Simulation summary

Au1 La1 Sb2 in P4/nmm by rVV10 => elastic constant C11 99.9 GPa, elastic constant C12 45.8 GPa, elastic constant C13 51.2 GPa, elastic constant C33 78.3 GPa